[HSE06 hybrid DFT] rhombohedral Sc3GaO6 [R-3], Ga-site Ge (GeGa) (site 1 of 2), substituted fraction x = 1/4 (remark: doubtful: it includes the strain energy of another functional's geometry): ΔE_sub = 3.35 eV
[HSE06 hybrid DFT] SrAuAs [P-6m2], neutral O interstitial, 36-atom cell: density of states within about 0.4 eV of the Fermi energy = 0.066 states/eV per atom